When a (010) slab of Ba₂CN₂I₂ (C2/m, No. 12) (11.9 Å film) is calculated with DFT-r2SCAN (remark: doubtful: the cells may differ in a second way, such as a distortion that only some of them made, so their differences needn't come from the stated change), the calculated minimum vertical band gap is 3.634 eV.
When a (112̄0) slab of Ga₂CuAuO₄ (P6̄m2, No. 187) (4.5 Å film) is calculated with DFT-r2SCAN, the calculated minimum vertical band gap is 0.713 eV.
We ran SCAN+rVV10 on a neutral Zn vacancy (site 2 of 3) in Ag6Zn6Sn (C2/m) (26-atom cell, from the pure elements) (remark: doubtful: it includes the strain energy of another functional's geometry) and found that its ΔEf is 0.83 eV.
When PdCo₃ (P6̄m2, No. 187) is calculated with DFT-r2SCAN, the DOS within ~0.4 eV of EF is 0.784 states/eV per atom, the spin polarisation of the electronic states near the Fermi level is -66.61 % and the largest atomic spin magnetic moment is 1.934 μ_B.
When BaSrZr2O6 (I-42m) is calculated with rigid-ion Morse (force field), the mean atomic volume is 14.5 Å^3/atom.
We ran DFT-r2SCAN on Pb5S2Te3 (R-3m) and found that its calculated largest gap near EF is 0.884 eV and its calculated HOMO-LUMO gap is 0.884 eV.
We ran AM05 on Fe₂CrV (F4̄3m, No. 216) and found that its net magnetic moment μ is 0.75 μB per atom.
When a (010) slab of InAgMg₂Se₄ (Cm, No. 8) (8.5 Å film) is calculated with DFT-PBEsol, the CBM depth below vacuum is 4.29 eV.
We ran DFT-r2SCAN on a (010) slab of BiScS₂ (C2/c, No. 15) (3.6 Å film) (remark: doubtful) and found that its DOS within ~0.4 eV of EF is 0.336 states/eV per atom.
When a (101) slab of Ga₄RhSc₅ (P4/mmm, No. 123) (12.9 Å film) is calculated with GAM (remark: doubtful: it includes the strain energy of another functional's geometry), the specific surface energy is 1.84 J m-2.
We ran DFT-HSE06 on a gold-on-silicon substitution in K2NiF4-type C2S (1 in 5) and found that its energy of substitution is 11.69 eV.
When a germanium-on-aluminum substitution in AlCo₂Si₂ (P3̄m1, No. 164) (1 in 9) is calculated with DFT-PBEsol, the DOS within ~0.4 eV of EF is 0.316 states/eV per atom.
When SnRbKI₆ (Pc, No. 7) is calculated with DFT-r2SCAN, the enthalpy of formation is -1.16 eV per atom.
We ran DFT-HSE06 on an indium-on-palladium substitution (11-fold site) in Pd₂Ge (P31m, No. 157) (1 in 18) and found that its DOS within ~0.4 eV of EF is 0.168 states/eV per atom.
We ran r2SCAN+rVV10 on Cr₂La₂CSi₂ (I4/mmm, No. 139) and found that its mean atomic volume is 18.4 Å^3/atom.
We ran revTPSS on a chromium-on-platinum substitution in fluorite-type Sn₂Pt (1 in 8) (remark: doubtful) and found that its spin polarisation of the electronic states near the Fermi level is -3.87 %.